Computed values

Task: estimate the PBEsol result for the chromium platinum fluoride CrPtF6 (P-1) (magnetic moments reversed on every other (100) plane) (remark: doubtful).
Answer: net moment 0.12 μB per atom

Q: What does HSE06 give for Ni5Cu intermetallic (P-6m2)?
A: The net moment is 0.72 μB per atom.

Task: estimate the PBEsol result for tetragonal perovskite SRO (I4/mcm) (-1.2% equibiaxial strain in (100)).
Answer: net moment 0.30 μB per atom
Measurements on unstrained SrRuO3 (GdFeO3-type orthorhombic perovskite, Pnma) find a saturation moment per atom of 0.32 μB (approximate).

Q: What does HSE06 give for Fe3Pt12Al intermetallic (P4/mmm) (remark: not the ground state)?
A: The net moment is 1.03 μB per atom.